Computed values

gas-phase dissociative electron attachment e⁻ + CF3OCF=CF2 → CF3O⁻ + C2F3, parent molecule: perfluoro(methyl vinyl ether) by r2SCAN-D4//ωB97X-D3(BJ) (remark: not checked against measurements) => 0 K thermochemical threshold energy 0.11 eV
WSi2 (I4/mmm), Ti-on-W substitution (Ti_W) by RPBE + defect scattering theory (remark: not checked against measurements; only the initial slope, as a whole at.% may add far less; may not be converged with the cell's size) => Tr(Δρ0)/(3c) (c → 0) 50.4 μΩ cm per at.%
the gas-phase dissociative electron attachment e⁻ + RhCp(CO)2 → Rh(CO)2⁻ + Cp by PBE0-D3(BJ)//ωB97X-D3(BJ) (remark: not checked against measurements) => 0 K thermochemical threshold energy 1.68 eV
amorphous 1:1:4 indium-gallium-zinc oxide, O atom (neighbours Ga at 1.83 Å (which has 4 O), Ga at 1.94 Å (5 O), Zn at 1.96 Å (4 O)), no defects, quench #2, broadening = 1 eV, energy calibrated to expt. ZnO peak by LAK with a full core hole on r2SCAN geometries (remark: not checked against measurements; a learned potential made the glass) => O K-edge absorption cross section at the 1st of 2 peaks 0.97 Mb, σ_peak (O K-edge, 2nd of 2 peaks) 0.89 Mb
gas-phase dissociative electron attachment e⁻ + Ga(CH2tBu)Cl2 → GaCl2 + CH2tBu⁻ by PBE0-D3(BJ)//ωB97X-D3(BJ) (remark: not checked against measurements) => 0 K thermochemical threshold energy 3.08 eV
Br-covered Re(0001) (1.0 Br atoms per nm² on the terrace), etch step *ReBr + *Br → ReBr2(g) (the Re is an adatom, and takes Br from the terrace), surface area of 1.05 nm² per cell by r2SCAN+rVV10 (remark: not checked against measurements; the open-shell product is less sure) => energy change of reaction through to fully separated products 6.33 eV, reaction energy of the product desorption step 6.07 eV
Pca2₁ ZrO2 with 3.12% Mg on cation sites, compensated by vacancies on 1.56% of O sites, (001) layer under equibiaxial strain of +1%, one Zr31MgO63 special quasi-random cell, domain-wall-free switching through Pbcm with oxygen displaced across the cation layers by r2SCAN+rVV10 (remark: this method missed its lab check; real films switch at far lower fields) => forward intrinsic coercive field (maximum-slope estimate from the switching path) 13.6 MV/cm, intrinsic switching field from the maximum slope of the energy path, backward 13.6 MV/cm
gas-phase reaction CH4 → CH3 + H by a collision-limit estimate on PBE0-D3(BJ) (remark: not checked against measurements) => log10 of the upper-bound first-order rate constant (s⁻¹) in the high-pressure limit at 200 °C -29.9, log10 of the upper-bound first-order rate constant (s⁻¹) in the high-pressure limit at 300 °C -21.6, log10 of the upper-bound first-order rate constant (s⁻¹) in the high-pressure limit at 400 °C -15.8
underdense amorphous InGaZnO4 of density 5.53 g/cm³, O atom (bonded to 2 In and 2 Zn at 1.92 to 2.30 Å), quenched sample no. 8, free of defects by HSE06 on r2SCAN geometries (remark: such values missed their lab check; a learned potential made the glass) => ¹⁷O quadrupole coupling C_Q (eQV_zz/h) 2.41 MHz
B1-phase GaN with Yb occupying 4.17% of cation sites, relaxed lattice parameters and positions (zero stress), one Ga46Yb2N48 SQS, no configurational averaging by DFT (LDA) (remark: the same calculation in HSE06 missed its lab check; 4f levels left out) => calculated band gap (counting any defect levels) 0.49 eV
Ga(CH3)3* on clean MgO(100), adsorbed without dissociation, 0.71/nm² by r2SCAN+rVV10 => surface distortion energy 0.23 eV, adsorbate distortion energy 0.46 eV, interaction energy between the deformed adsorbate and the deformed surface -2.10 eV, nonlocal vdW term of the adsorption energy -0.38 eV
a-Ga-Zn-O (cation ratio Ga:Zn = 1:1), Ga atom (bonded to 5 O; 3.35 Å from the defect) at an O vacancy holding one H (charge +1; as H on metal; the missing O was bonded to 2 Ga and 2 Zn; nearest metals Zn at 1.8 Å, Zn at 2.0 Å, Ga at 2.5 Å, Zn at 3.0 Å and Ga at 3.0 Å) by DFT (r2SCAN) (remark: such values missed their lab check; a learned potential made the glass) => nuclear quadrupole coupling constant C_Q of ⁷¹Ga -25.7 MHz, asymmetry parameter η of the electric field gradient tensor 0.24
monoclinic HfO2 (P21/c), Ti on Hf's site next to interstitial N, charge -1, at a 3-fold site of O, C1 symmetry by DFT (r2SCAN) (remark: the structure may be metastable in r2SCAN) => N-O bond distance at the defect site 1.458 Å, total magnetic moment (spin contribution) 0 Bohr magnetons
gas-phase ion-pair formation e⁻ + MoCp2Br → MoCp2⁺ + Br⁻ + e⁻ by ωB97M-V//ωB97X-D3(BJ) (remark: not checked against measurements) => 0 K thermochemical threshold energy 5.51 eV
pseudomorphic molybdenum on titanium (0001) by RPBE (remark: the same calculation in r2SCAN+rVV10 missed its lab check on wetting; the slab's magnetism may be an artefact) => ΔE per atom for adding monolayer 1 from unstrained bulk metal (< 0 for wetting) 0.44 eV, ΔE per atom for adding monolayer 2 from unstrained bulk metal 0.16 eV, ΔE per atom for adding monolayer 3 from unstrained bulk metal 0.36 eV, Δγ for the first monolayer, bulk-metal reference 0.93 J/m2, mean adatom binding energy in the first ML, gas-phase atom reference (positive = bound) 5.21 eV, energy per atom to bury the first monolayer beneath the top substrate layer -0.44 eV
polar orthorhombic (Pca21) Hf0.5Zr0.5O2, (111)-oriented film at +1% biaxial strain, single Hf16Zr16O64 special quasirandom structure, lowest unconstrained polarization-switching path found for 32 formula units by r2SCAN+rVV10 => volume per cation site at the transition state 33.65 Å^3, calculated band gap (at the transition state) 4.60 eV